First-principles data

monoclinic Ga4Te2SeS [Pm, No. 6] by LDA (remark: doubtful: it includes the strain energy of another functional's geometry) -> E_form -0.3 eV atom⁻¹
TaNbP2 [P-6m2] by r²SCAN (remark: doubtful: it includes the strain energy of another functional's geometry) -> E_form -1.1 eV atom⁻¹
monoclinic GeSe2O6 [P21/c, No. 14] by PBE -> E_form -1.0 eV atom⁻¹
W2HfSnTe8 [C2/m] by r²SCAN (remark: doubtful: it includes the strain energy of another functional's geometry) -> E_form -0.2 eV atom⁻¹
Al4Te2SeS [P3m1] by PBE+D3 (remark: doubtful: it includes the strain energy of another functional's geometry) -> E_form -0.5 eV atom⁻¹
orthorhombic lead zirconium oxide (PbZrO3) [Pnma, No. 62] by PBEsol -> E_form -2.6 eV atom⁻¹
trigonal ordered CdS0.625Se0.375 [P3m1, No. 156] by WC -> E_form -0.6 eV atom⁻¹
HfNb2TaC4 [R3m] by r²SCAN -> E_form -0.8 eV atom⁻¹
tetragonal tungsten nitride (W4N3) [I4/mmm, No. 139] by PBE -> E_form 0.1 eV atom⁻¹
trigonal TaSiC2 [P3m1, No. 156] by PET-OMat-S (machine-learned potential) -> E_form 0.0 eV atom⁻¹
ReMoSe4 [P-6m2] by SevenNet-l3i5 (machine-learned potential) (remark: doubtful: it includes the strain energy of another functional's geometry) -> E_form -0.4 eV atom⁻¹
trigonal ordered W0.5Mo0.5N [P-3m1, No. 164] by r²SCAN (remark: doubtful: it includes the strain energy of another functional's geometry) -> E_form -0.4 eV atom⁻¹
monoclinic GeSi3C3Sn [Pm, No. 6] by TPSS (remark: doubtful: it includes the strain energy of another functional's geometry) -> E_form 0.2 eV atom⁻¹
cubic intermetallic HfNiPb [F-43m, No. 216] by LAK -> E_form -0.2 eV atom⁻¹
Li2Pt4BiAsO8 [P4mm] by SevenNet-0 (machine-learned potential) -> E_form -1.0 eV atom⁻¹
monoclinic Sr4AsNbO8 [C2/m, No. 12] by SevenNet-l3i5 (machine-learned potential) -> E_form -2.5 eV atom⁻¹